Relaxed structures from a DFT study of Mg on Si's site next to Si on N's site in Si3N4 (P63/m)

They can include metastable forms and reference structures, such as a clean host or a free molecule. Learned potentials proposed many of the starting structures, and made any amorphous part.

A periodic cell (MgN95Si72, charge -3), relaxed in HSE06:
168
Lattice="0 -13.173 0 11.4082 -6.5865 0 -3.8027 6.5865 11.6245" pbc="T T T"
Si 11.011 -17.301 0.727
N 8.591 -15.335 0.72
Si 5.387 -14.708 0.714
Si 10.034 -14.368 0.722
N 5.166 -12.988 0.709
N 8.979 -11.168 0.721
N 1.364 -11.146 0.728
Si 7.315 -10.552 0.711
N -0.053 -8.862 0.73
N 7.352 -8.905 0.712
N 4.683 -8.718 0.731
Mg 9.231 -8.606 0.726
Si 1.521 -8.213 0.739
Si 6.155 -7.785 0.725
N 1.456 -6.461 0.742
Si 10.221 -6.419 0.729
N 5.189 -4.61 0.73
Si 3.603 -3.914 0.739
N 1.017 -2.249 0.729
N 3.787 -2.196 0.729
Si 2.374 -1.172 0.729
Si 7.831 -15.87 2.179
N 6.233 -15.149 2.16
N 2.36 -13.382 2.185
N 9.997 -13.384 2.167
Si 5.141 -12.044 2.165
Si 2.16 -11.644 2.173
Si 9.834 -11.643 2.174
N 6.573 -11.094 2.183
N 3.773 -10.993 2.181
Si 3.966 -9.272 2.184
N 2.376 -8.604 2.214
N 6.171 -6.802 2.171
Si 1.42 -5.488 2.171
Si 6.025 -5.079 2.182
N 0.052 -4.472 2.172
N 2.807 -4.438 2.183
N 7.595 -4.404 2.22
Si 0.239 -2.748 2.241
Si 9.058 -5.404 2.269
N 10.271 -17.306 2.374
N 10.088 -8.848 2.472
N 8.597 -15.3 3.64
Si 5.401 -14.703 3.604
Si 10.016 -14.307 3.633
N 5.17 -12.987 3.615
N 8.96 -11.268 3.633
Si 7.399 -10.514 3.597
N 4.813 -8.767 3.62
N 7.608 -8.799 3.645
Si 6.239 -7.755 3.615
N 1.464 -6.381 3.649
N 5.178 -4.619 3.636
Si 3.596 -3.916 3.634
N 3.817 -2.202 3.621
Si 2.437 -1.16 3.64
N 1.348 -11.193 3.654
Si -0.217 -10.414 3.719
N 0.013 -8.711 3.743
Si 1.598 -8.098 3.663
Si 9.229 -8.125 3.682
N 1.1 -2.234 3.676
N 9.014 -6.39 3.751
Si 5.175 -12.014 5.046
N 6.58 -10.999 5.048
Si 2.202 -11.649 5.089
N 3.796 -10.973 5.07
Si 4.023 -9.261 5.08
N 2.441 -8.557 5.106
N -1.405 -6.785 5.099
N 6.189 -6.792 5.072
Si 1.385 -5.422 5.082
Si 8.998 -5.425 5.148
Si -1.593 -5.068 5.079
Si 6.022 -5.065 5.081
N 0 -4.391 5.083
N 2.793 -4.414 5.09
N 7.609 -4.38 5.117
Si 0.211 -2.67 5.097
Si 7.818 -2.665 5.083
N 6.23 -1.97 5.052
N 2.389 -0.202 5.094
N -1.355 -1.952 5.173
N -1.018 2.204 5.165
N 8.631 -15.343 6.531
N 5.202 -12.959 6.479
N 8.979 -11.2 6.527
Si 7.398 -10.485 6.486
N 4.832 -8.757 6.527
N 7.617 -8.77 6.514
Si 1.595 -8.103 6.546
Si -1.378 -7.739 6.543
Si 6.236 -7.735 6.525
N 1.409 -6.379 6.53
N 5.177 -4.614 6.531
Si 3.595 -3.907 6.538
N 3.804 -2.191 6.516
Si 5.395 -1.507 6.49
Si 2.422 -1.155 6.547
N 1.383 -11.2 6.557
Si -0.202 -10.491 6.591
N 0.008 -8.775 6.584
Si 9.207 -8.088 6.579
N 9.012 -6.365 6.607
N 1.035 -2.189 6.558
Si 5.199 -12.014 7.935
N 6.585 -10.966 7.914
N 6.239 -1.957 7.898
N 3.811 -10.969 7.964
Si 4.022 -9.255 7.981
N 2.435 -8.554 7.986
N -1.407 -6.786 7.993
N 6.195 -6.781 7.969
Si 1.372 -5.434 7.982
Si -1.605 -5.062 7.99
Si 6.011 -5.063 7.986
N -0.006 -4.393 7.985
N 2.779 -4.421 7.981
N 7.601 -4.382 8.014
Si 0.218 -2.678 8.004
Si 7.811 -2.662 7.988
N -1.358 -1.97 8.015
N 2.384 -0.211 8.002
Si -2.42 1.173 8.039
Si 2.225 1.517 8.004
N -1.009 2.179 8.031
N 7.619 -8.707 9.346
N 5.211 0.194 9.331
Si 7.388 -10.41 9.359
N 4.796 -8.714 9.424
Si 1.603 -8.117 9.443
Si -1.364 -7.745 9.444
Si 6.214 -7.716 9.437
N 1.373 -6.401 9.419
N 5.153 -4.682 9.43
N -2.455 -4.606 9.426
Si 3.592 -3.933 9.444
N 3.8 -2.217 9.406
Si -2.204 -1.508 9.447
Si 5.421 -1.542 9.391
N 1.381 1.969 9.449
N -2.706 4.362 9.408
N 0.018 -8.787 9.466
N 1.013 -2.188 9.465
Si 2.434 -1.173 9.461
N -2.344 0.208 9.466
Si -0.202 2.672 9.475
N 6.28 -2.266 10.6
N 6.469 -10.72 10.705
Si 5.256 -11.992 10.813
Si 7.842 -2.745 10.842
N 3.794 -10.991 10.859
Si 4.03 -9.285 10.886
N 2.433 -8.561 10.891
N -1.44 -6.795 10.899
N 6.192 -6.795 10.903
Si 1.338 -5.46 10.876
Si -1.643 -5.057 10.906
Si 6.03 -5.053 10.892
N 2.77 -4.509 10.862
N 7.656 -4.469 10.917
N -0.03 -4.408 10.883
Si 0.163 -2.687 10.901
N -1.426 -2.018 10.891
N 2.367 -0.216 10.904
Si -2.384 1.101 10.938
Si 2.224 1.507 10.903
N -0.996 2.149 10.922

A periodic cell (MgN95Si72, charge -1), relaxed in HSE06:
168
Lattice="0 -13.173 0 11.4082 -6.5865 0 -3.8027 6.5865 11.6245" pbc="T T T"
N 8.602 -15.363 0.724
Mg 6.327 -14.29 0.748
Si 10.002 -14.336 0.726
N 5.303 -12.665 0.713
N 8.933 -11.243 0.723
N 1.388 -11.113 0.721
Si -0.215 -10.487 0.728
Si 7.356 -10.499 0.718
N -0.023 -8.777 0.73
N 7.602 -8.791 0.721
N 4.813 -8.734 0.719
Si 1.568 -8.107 0.72
Si 9.19 -8.147 0.726
Si 6.236 -7.747 0.717
N 1.326 -6.399 0.716
N 9.093 -6.425 0.728
N 5.207 -4.842 0.716
N 0.826 -2.119 0.717
Si 3.618 -4.144 0.764
Si 2.184 -1.043 0.766
Si 4.064 -2.045 1.24
N 10.411 -17.593 2.188
N 9.962 -13.396 2.193
N 2.145 -13.257 2.223
Si 5.169 -11.925 2.173
Si 9.776 -11.672 2.182
Si 2.175 -11.55 2.204
N 3.768 -10.912 2.226
N 6.583 -10.914 2.222
Si 4.007 -9.216 2.179
N 9.977 -8.609 2.206
N 2.427 -8.509 2.171
N 6.252 -6.833 2.194
Si 1.312 -5.494 2.19
Si 9.044 -5.487 2.181
Si 6.069 -5.114 2.174
N 2.782 -4.632 2.211
N 7.669 -4.472 2.178
N -0.036 -4.416 2.177
Si 0.15 -2.703 2.18
Si 7.932 -15.948 2.265
N 6.485 -15.206 2.452
N 3.796 -2.188 3.304
Si 5.481 -14.659 3.615
N 5.189 -12.941 3.623
N 8.97 -11.215 3.647
N 0.024 -8.774 3.634
N 4.815 -8.737 3.637
Si 1.599 -8.11 3.638
Si 6.235 -7.75 3.647
N 5.195 -4.633 3.614
Si 3.594 -3.977 3.574
N 1.007 -2.208 3.617
Si 2.353 -1.12 3.575
N 8.785 -15.467 3.708
Si 10.063 -14.331 3.662
N 1.373 -11.112 3.674
Si -0.229 -10.473 3.659
Si 7.399 -10.483 3.66
N 7.61 -8.779 3.693
Si 9.191 -8.119 3.659
N 1.328 -6.406 3.658
N 9.06 -6.398 3.652
N 2.788 -4.402 5.049
Si 5.18 -12.015 5.086
Si 2.21 -11.638 5.087
N 3.802 -10.972 5.1
N 6.584 -10.996 5.103
Si 4.015 -9.256 5.085
N 2.439 -8.541 5.082
N -1.411 -6.79 5.108
N 6.207 -6.79 5.091
Si 1.37 -5.429 5.079
Si 8.993 -5.43 5.093
Si -1.593 -5.07 5.095
Si 6.021 -5.068 5.078
N -0.004 -4.389 5.083
N 7.607 -4.393 5.087
Si 0.209 -2.681 5.085
Si 7.826 -2.674 5.094
N -1.371 -1.979 5.103
N 6.235 -1.95 5.12
N 2.386 -0.21 5.052
N -1.011 2.167 5.111
N 3.805 -2.192 6.444
N 5.2 -12.96 6.545
N 1.374 -11.21 6.545
N 8.981 -11.205 6.544
Si 7.396 -10.5 6.549
N 4.826 -8.761 6.53
Si 1.596 -8.094 6.529
Si 9.199 -8.104 6.548
Si 6.226 -7.744 6.54
N 1.409 -6.369 6.528
N 9.02 -6.378 6.545
N 5.177 -4.619 6.526
Si 3.595 -3.911 6.505
N 1.025 -2.176 6.528
Si 5.398 -1.507 6.541
Si 2.422 -1.152 6.508
N 8.626 -15.349 6.557
Si -0.206 -10.496 6.559
N 0.003 -8.778 6.557
N 7.61 -8.782 6.556
Si -1.383 -7.743 6.562
Si 5.182 -12.01 7.995
N 3.798 -10.976 7.996
N 6.591 -11.004 7.993
Si 4.008 -9.254 7.986
N 2.426 -8.537 7.958
N -1.412 -6.796 8.017
N 6.199 -6.79 7.986
Si 1.384 -5.432 7.988
Si -1.589 -5.065 7.998
Si 6.016 -5.069 7.98
N 0.002 -4.388 7.972
N 2.784 -4.399 7.954
N 7.605 -4.389 7.985
Si 0.214 -2.675 7.983
Si 7.814 -2.674 7.996
N -1.364 -1.959 7.991
N 6.226 -1.98 7.985
N 2.406 -0.209 7.961
Si -2.419 1.164 7.994
Si 2.213 1.516 7.992
N -1.012 2.184 8.016
Si 7.39 -10.485 9.44
N 4.926 -8.847 9.394
Si 6.244 -7.751 9.431
N 1.401 -6.359 9.444
N -2.43 -4.577 9.427
N 5.171 -4.626 9.425
Si 3.601 -3.894 9.399
N 1.011 -2.152 9.427
N 3.806 -2.19 9.355
Si -2.203 -1.511 9.44
Si 5.383 -1.526 9.421
Si 2.43 -1.165 9.41
N -2.425 0.204 9.432
N 5.248 0.194 9.434
N 7.627 -8.775 9.452
Si 1.624 -8.103 9.464
Si -1.397 -7.737 9.486
N 1.378 1.934 9.45
Si -0.198 2.666 9.484
N -2.799 4.4 9.458
N -0.005 -8.778 9.56
N 2.569 -8.655 10.693
Si 4.063 -9.345 10.825
N -0.03 -4.332 10.842
N 2.784 -4.321 10.836
Si 5.23 -12.064 10.902
N 3.852 -11.052 10.901
N 6.604 -11.007 10.9
N 6.161 -6.806 10.891
N -1.537 -6.739 10.896
Si 1.375 -5.342 10.879
Si 5.982 -5.082 10.89
Si -1.605 -5.013 10.889
N 7.575 -4.405 10.892
Si 7.754 -2.689 10.882
Si 0.203 -2.637 10.886
N 6.166 -2.022 10.87
N -1.375 -1.927 10.898
N 2.451 -0.249 10.864
Si -2.458 1.138 10.893
Si 2.255 1.471 10.883
N -1.017 2.09 10.902

A periodic cell (MgN95Si72, net moment 1 μB), relaxed in HSE06:
168
Lattice="0 -13.173 0 11.4082 -6.5865 0 -3.8027 6.5865 11.6245" pbc="T T T"
N 8.653 -15.375 0.729
Si 5.496 -14.668 0.727
Si 10.034 -14.335 0.731
N 5.32 -12.901 0.726
N 8.976 -11.215 0.728
N 1.438 -11.089 0.727
Si -0.21 -10.494 0.728
Si 7.405 -10.485 0.725
N 0.003 -8.785 0.731
N 7.609 -8.775 0.722
N 4.829 -8.745 0.726
Si 1.597 -8.128 0.729
Si 9.197 -8.102 0.723
Si 6.237 -7.727 0.723
N 1.387 -6.412 0.727
N 8.948 -6.386 0.726
N 5.201 -4.663 0.725
Si 3.602 -3.964 0.726
N 0.973 -2.189 0.724
Mg 3.045 -1.498 0.726
Si 0.789 -0.328 0.725
N 2.191 -13.329 2.129
N 10.398 -17.587 2.181
Si 7.856 -15.861 2.191
N 6.303 -15.117 2.197
N 9.985 -13.393 2.188
Si 5.224 -11.988 2.18
Si 9.802 -11.674 2.183
Si 2.239 -11.588 2.199
N 3.834 -10.963 2.187
N 6.607 -10.962 2.191
Si 4.028 -9.242 2.183
N 2.437 -8.555 2.19
N 10.016 -8.583 2.183
N 6.203 -6.794 2.189
Si 1.374 -5.477 2.185
Si 8.992 -5.439 2.176
Si 6.028 -5.069 2.182
N 2.795 -4.51 2.193
N -0.007 -4.435 2.18
N 7.619 -4.395 2.19
Si 0.182 -2.735 2.18
N 3.768 -2.167 3.486
Si 5.39 -14.685 3.601
Si 10.033 -14.328 3.65
N 5.205 -12.957 3.621
N 8.981 -11.208 3.639
N 1.39 -11.141 3.644
Si -0.214 -10.489 3.639
Si 7.406 -10.484 3.645
N 0 -8.78 3.644
N 4.823 -8.752 3.643
N 7.609 -8.772 3.65
Si 1.593 -8.119 3.646
Si 9.198 -8.104 3.637
Si 6.228 -7.736 3.64
N 9.028 -6.38 3.634
N 5.184 -4.59 3.63
Si 3.582 -3.913 3.605
N 0.997 -2.204 3.618
Si 2.349 -1.127 3.575
N 8.65 -15.365 3.651
N 1.387 -6.402 3.651
Si 5.183 -12.014 5.082
Si 2.208 -11.641 5.085
N 3.803 -10.975 5.089
N 6.587 -10.994 5.088
Si 4.012 -9.258 5.093
N 2.426 -8.558 5.103
N -1.411 -6.794 5.105
N 6.193 -6.783 5.089
Si 1.382 -5.433 5.086
Si 8.988 -5.427 5.086
Si -1.591 -5.07 5.092
Si 6.011 -5.056 5.084
N -0.001 -4.396 5.089
N 2.783 -4.4 5.071
N 7.605 -4.388 5.089
Si 0.205 -2.682 5.085
Si 7.81 -2.672 5.085
N -1.376 -1.972 5.088
N 6.215 -1.969 5.066
N 2.369 -0.201 5.052
N -1.015 2.178 5.092
N 8.613 -15.343 6.542
N 5.209 -12.964 6.533
N 1.373 -11.196 6.539
N 8.98 -11.2 6.54
Si -0.213 -10.494 6.549
Si 7.395 -10.495 6.542
N 4.814 -8.755 6.545
N 7.603 -8.778 6.543
Si 9.196 -8.103 6.538
Si 6.22 -7.737 6.54
N 1.415 -6.377 6.545
N 9.021 -6.377 6.538
N 5.174 -4.609 6.537
Si 3.589 -3.906 6.525
N 1.019 -2.175 6.529
N 3.797 -2.188 6.495
Si 5.39 -1.516 6.523
Si 2.414 -1.146 6.513
N -0.006 -8.775 6.578
Si 1.589 -8.102 6.555
Si -1.392 -7.738 6.563
Si 5.184 -12.016 7.99
N 3.802 -10.975 7.989
N 6.59 -11.002 7.993
Si 4.008 -9.259 7.998
N 2.411 -8.557 8.014
N -1.433 -6.79 8.023
N 6.192 -6.789 7.991
Si 1.384 -5.426 7.995
Si -1.592 -5.056 7.994
Si 6.011 -5.067 7.987
N 0.003 -4.39 7.988
N 2.785 -4.402 7.983
N 7.603 -4.395 7.988
Si 0.214 -2.673 7.985
Si 7.805 -2.681 7.988
N -1.37 -1.97 7.985
N 6.223 -1.972 7.978
N 2.391 -0.198 7.972
Si -2.422 1.154 7.994
Si 2.209 1.529 7.99
N -1.021 2.188 8.004
Si 7.392 -10.49 9.444
N 4.848 -8.779 9.433
N 7.606 -8.78 9.447
Si 6.231 -7.741 9.44
N -2.411 -4.555 9.434
N 5.178 -4.619 9.441
Si 3.603 -3.897 9.429
N 1.023 -2.167 9.433
N 3.806 -2.185 9.413
Si -2.209 -1.532 9.438
Si 5.394 -1.518 9.433
Si 2.425 -1.148 9.426
N -2.416 0.185 9.429
N 5.223 0.205 9.442
N 1.381 1.994 9.444
Si 1.588 -8.098 9.478
Si -1.454 -7.714 9.501
N 1.405 -6.37 9.455
Si -0.22 2.673 9.47
N -2.809 4.384 9.454
N -0.035 -8.753 9.591
Si 5.188 -12.026 10.9
N 3.816 -10.982 10.887
N 6.595 -11.002 10.9
Si 4.053 -9.275 10.891
N 2.499 -8.532 10.882
N 6.182 -6.805 10.899
N -1.612 -6.743 10.947
Si 1.422 -5.401 10.896
Si 5.999 -5.087 10.897
Si -1.563 -5.001 10.879
N 0.032 -4.377 10.889
N 2.805 -4.374 10.883
N 7.598 -4.434 10.898
Si 0.227 -2.655 10.894
Si 7.786 -2.735 10.893
N -1.365 -1.968 10.893
N 6.212 -1.997 10.887
N 2.401 -0.208 10.879
Si -2.429 1.11 10.894
Si 2.225 1.517 10.892
N -1.008 2.078 10.883

A periodic cell (MgN95Si72, charge +2, net moment 1 μB), relaxed in HSE06:
168
Lattice="0 -13.173 0 11.4082 -6.5865 0 -3.8027 6.5865 11.6245" pbc="T T T"
Si 11.017 -17.149 0.723
N 8.628 -15.366 0.728
Si 5.402 -14.685 0.728
Si 10.014 -14.323 0.729
N 5.227 -12.964 0.73
N 8.98 -11.223 0.728
N 1.439 -10.919 0.724
Si 7.411 -10.511 0.73
Si 1.58 -9.046 0.727
N -0.075 -8.871 0.726
N 7.615 -8.796 0.729
N 4.77 -8.623 0.728
Si 9.212 -8.125 0.725
Si 6.294 -7.717 0.728
Mg 3.214 -6.827 0.73
N 8.963 -6.405 0.722
N 5.099 -4.706 0.729
Si 3.56 -3.857 0.728
N 1.029 -2.192 0.725
N 3.799 -2.16 0.726
Si 2.403 -1.145 0.724
N 2.463 -8.556 2.138
N 10.371 -17.672 2.196
Si 7.809 -15.85 2.184
N 6.222 -15.154 2.178
N 10.03 -13.388 2.173
N 2.344 -13.344 2.159
Si 5.215 -12.032 2.184
Si 9.823 -11.659 2.181
Si 2.244 -11.636 2.222
N 3.829 -10.975 2.163
N 6.578 -10.973 2.178
Si 4.083 -9.285 2.219
N 10.041 -8.562 2.178
N 6.187 -6.787 2.188
Si 1.374 -5.481 2.177
Si 8.929 -5.476 2.188
Si 5.997 -5.057 2.198
N 0.001 -4.405 2.186
N 2.797 -4.414 2.183
N 7.585 -4.393 2.169
Si 0.216 -2.692 2.18
N 8.63 -15.357 3.626
Si 5.39 -14.694 3.635
Si 10.031 -14.333 3.632
N 5.215 -12.967 3.629
N 1.387 -11.174 3.63
N 8.978 -11.216 3.627
Si -0.221 -10.512 3.638
Si 7.401 -10.501 3.639
N 0.003 -8.799 3.591
N 7.61 -8.788 3.632
N 4.831 -8.743 3.649
Si 1.578 -8.092 3.64
Si 9.204 -8.121 3.637
N 8.98 -6.401 3.636
N 5.167 -4.611 3.644
Si 3.583 -3.896 3.648
N 1.019 -2.177 3.627
N 3.79 -2.175 3.62
Si 2.404 -1.143 3.632
Si 6.25 -7.732 3.655
N 1.425 -6.386 3.69
Si 5.188 -12.018 5.086
Si 2.215 -11.642 5.097
N 3.807 -10.973 5.073
N 6.586 -10.994 5.084
Si 4.012 -9.258 5.104
N 2.425 -8.564 5.08
N -1.404 -6.797 5.079
N 6.2 -6.787 5.098
Si 1.387 -5.426 5.116
Si 8.977 -5.438 5.081
Si -1.587 -5.07 5.081
Si 6.012 -5.06 5.099
N 0.001 -4.392 5.094
N 2.781 -4.394 5.099
N 7.605 -4.389 5.078
Si 0.213 -2.679 5.084
Si 7.817 -2.674 5.086
N -1.373 -1.977 5.088
N 6.229 -1.972 5.081
N 2.384 -0.193 5.078
N -1.019 2.166 5.079
N 8.626 -15.348 6.536
N 5.208 -12.968 6.531
N 1.374 -11.192 6.536
N 8.982 -11.202 6.531
Si -0.214 -10.491 6.533
Si 7.396 -10.5 6.536
N 0 -8.776 6.528
N 4.821 -8.758 6.548
Si 1.592 -8.102 6.542
Si 9.198 -8.107 6.54
Si -1.383 -7.739 6.537
Si 6.228 -7.74 6.55
N 9.019 -6.384 6.523
Si 3.593 -3.904 6.548
N 1.019 -2.168 6.534
N 3.803 -2.188 6.539
Si 5.396 -1.52 6.536
Si 2.423 -1.149 6.531
N 7.606 -8.784 6.551
N 1.417 -6.379 6.564
N 5.176 -4.616 6.55
Si 5.173 -12.025 7.983
N 3.802 -10.974 7.993
N 6.587 -11.012 7.99
Si 4.012 -9.259 7.998
N 2.425 -8.56 7.998
N -1.417 -6.782 7.992
N 6.202 -6.798 8.005
Si 1.389 -5.428 8.004
Si -1.585 -5.058 7.974
Si 6.017 -5.07 7.998
N 0.006 -4.387 8.01
N 2.783 -4.401 8.003
N 7.606 -4.393 7.989
Si 0.21 -2.671 7.977
Si 7.819 -2.679 7.987
N -1.378 -1.981 8.002
N 6.235 -1.972 7.987
N 2.394 -0.196 7.984
Si -2.418 1.159 7.967
Si 2.208 1.529 7.987
N -1.023 2.191 7.982
Si 7.385 -10.515 9.432
Si 1.587 -8.107 9.445
Si -1.399 -7.73 9.44
N -2.416 -4.591 9.441
Si 3.599 -3.912 9.446
N 1.029 -2.155 9.433
Si -2.225 -1.507 9.44
Si 5.402 -1.533 9.437
Si 2.448 -1.144 9.426
N -2.377 0.199 9.393
N 5.176 0.187 9.429
N 1.364 1.977 9.439
Si -0.221 2.691 9.433
N -2.784 4.409 9.446
N -0.012 -8.761 9.455
N 4.827 -8.77 9.455
N 7.608 -8.802 9.486
Si 6.229 -7.747 9.451
N 1.414 -6.38 9.458
N 5.175 -4.629 9.455
N 3.809 -2.199 9.451
N 6.569 -11.086 10.875
N 3.782 -10.979 10.907
Si 4.006 -9.263 10.897
N 2.419 -8.568 10.903
N -1.458 -6.758 10.914
N 6.227 -6.801 10.909
Si 1.413 -5.444 10.902
Si 6.021 -5.072 10.899
Si -1.558 -5.049 10.851
N 0.027 -4.388 10.917
N 2.775 -4.385 10.906
N 7.606 -4.405 10.894
Si 0.28 -2.698 10.862
Si 7.821 -2.692 10.894
N -1.34 -1.969 10.942
N 6.24 -1.974 10.896
N 2.385 -0.2 10.893
Si -2.428 1.105 10.905
Si 5.126 1.111 10.881
Si 2.194 1.53 10.885
N -1.006 2.174 10.897

A periodic cell (MgN95Si72, charge +3), relaxed in HSE06:
168
Lattice="0 -13.173 0 11.4082 -6.5865 0 -3.8027 6.5865 11.6245" pbc="T T T"
Si 11.044 -17.13 0.733
N 8.632 -15.353 0.732
Si 5.405 -14.685 0.727
Si 10.022 -14.317 0.735
N 5.225 -12.969 0.725
N 8.962 -11.23 0.729
N 1.45 -10.902 0.719
Si 7.395 -10.518 0.727
Si 1.615 -8.995 0.74
N -0.052 -8.846 0.725
N 7.624 -8.802 0.719
N 4.794 -8.645 0.716
Si 9.21 -8.113 0.735
N 8.951 -6.398 0.732
N 5.116 -4.717 0.724
N 1.03 -2.19 0.726
N 3.798 -2.168 0.718
Si 2.404 -1.138 0.73
Si 6.311 -7.738 0.754
Si 3.586 -3.856 0.753
Si 1.358 -5.41 2.092
N 10.377 -17.661 2.198
Si 7.81 -15.844 2.188
N 6.217 -15.159 2.176
N 10.041 -13.381 2.177
N 2.349 -13.336 2.159
Si 5.205 -12.028 2.182
Si 9.804 -11.658 2.184
Si 2.248 -11.619 2.224
N 3.833 -10.962 2.159
N 6.574 -10.975 2.178
Si 4.069 -9.258 2.216
N 2.45 -8.592 2.165
N 10.035 -8.545 2.187
N 6.205 -6.792 2.192
Si 8.937 -5.467 2.205
Si 6.012 -5.068 2.21
N -0.02 -4.383 2.163
N 2.791 -4.428 2.164
N 7.589 -4.388 2.174
Si 0.204 -2.667 2.182
N 8.623 -15.351 3.632
Si 5.383 -14.695 3.634
Si 10.028 -14.334 3.638
N 5.202 -12.968 3.627
N 1.379 -11.182 3.636
N 8.969 -11.218 3.629
Si 7.392 -10.502 3.64
N -0.005 -8.801 3.604
N 7.608 -8.789 3.635
N 4.831 -8.739 3.65
Si 1.576 -8.104 3.614
N 1.413 -6.383 3.557
N 5.164 -4.619 3.64
Si 3.581 -3.908 3.643
N 1.013 -2.173 3.628
N 3.782 -2.187 3.606
Si 2.402 -1.14 3.631
Si -0.225 -10.515 3.652
Si 9.197 -8.113 3.652
Si 6.247 -7.736 3.664
N 8.978 -6.393 3.659
Si 1.373 -5.439 5.048
Si 5.177 -12.017 5.087
Si 2.209 -11.644 5.099
N 3.798 -10.968 5.079
N 6.579 -10.998 5.086
Si 4.003 -9.25 5.099
N 2.417 -8.546 5.068
N -1.403 -6.8 5.086
N 6.203 -6.787 5.103
Si 8.968 -5.439 5.116
Si -1.595 -5.074 5.081
Si 6.007 -5.063 5.103
N -0.005 -4.396 5.065
N 2.773 -4.415 5.079
N 7.597 -4.388 5.095
Si 0.205 -2.679 5.084
Si 7.808 -2.673 5.091
N -1.378 -1.972 5.103
N 6.219 -1.973 5.082
N 2.383 -0.196 5.081
N -1.027 2.159 5.098
N 8.617 -15.353 6.545
N 5.195 -12.969 6.536
N 1.366 -11.197 6.544
N 8.978 -11.205 6.533
Si 7.39 -10.505 6.537
N -0.011 -8.789 6.548
N 4.812 -8.751 6.547
Si 1.58 -8.108 6.53
Si -1.39 -7.746 6.542
N 1.399 -6.383 6.514
Si 3.58 -3.915 6.537
N 1.011 -2.173 6.536
N 3.793 -2.197 6.535
Si 5.386 -1.522 6.536
Si 2.416 -1.154 6.529
Si -0.224 -10.504 6.55
N 7.6 -8.789 6.559
Si 9.189 -8.107 6.556
Si 6.224 -7.742 6.553
N 9.004 -6.384 6.578
N 5.166 -4.621 6.55
Si 5.168 -12.022 7.985
N 3.798 -10.969 8.002
N 6.584 -11.014 7.995
Si 4.006 -9.252 7.995
N 2.412 -8.565 7.991
N -1.417 -6.791 7.999
N 6.211 -6.796 8.01
Si 1.376 -5.438 7.972
Si -1.59 -5.066 7.974
Si 6.004 -5.072 7.999
N -0.002 -4.389 7.998
N 2.769 -4.408 7.992
N 7.597 -4.399 8.024
Si 0.2 -2.674 7.976
Si 7.808 -2.682 7.994
N -1.38 -1.958 8.023
N 6.223 -1.974 7.993
N 2.384 -0.198 7.988
Si -2.435 1.147 8.038
Si 2.212 1.529 7.982
N -1.025 2.159 8.016
Si 7.388 -10.516 9.433
Si 1.579 -8.12 9.441
Si -1.404 -7.736 9.446
N 1.402 -6.394 9.436
N -2.414 -4.588 9.44
Si 3.58 -3.913 9.438
N 1.018 -2.157 9.438
Si 5.389 -1.525 9.438
Si 2.433 -1.15 9.42
N 5.16 0.193 9.44
Si -0.215 2.668 9.444
N -0.026 -8.79 9.487
N 4.826 -8.755 9.454
N 7.61 -8.802 9.495
Si 6.233 -7.742 9.454
N 5.157 -4.628 9.453
N 3.794 -2.193 9.461
Si -2.226 -1.519 9.467
N -2.383 0.203 9.538
N 1.373 1.971 9.451
N -2.786 4.4 9.454
N 6.591 -11.08 10.886
N 3.819 -10.968 10.911
Si 4.019 -9.244 10.899
N 2.416 -8.582 10.9
N -1.465 -6.764 10.915
N 6.249 -6.788 10.914
Si 1.407 -5.464 10.888
Si -1.573 -5.056 10.855
Si 5.991 -5.066 10.899
N 0.018 -4.415 10.907
N 2.757 -4.385 10.899
N 7.572 -4.364 10.911
Si 0.299 -2.746 10.868
Si 7.801 -2.65 10.9
N -1.293 -1.924 10.949
N 6.228 -1.948 10.899
N 2.263 -0.19 10.911
Si 5.161 1.117 10.892
Si 2.247 1.576 10.884
N -0.95 2.023 10.944
Si -2.501 1.169 11.018
Mg 0.025 -0.056 11.582
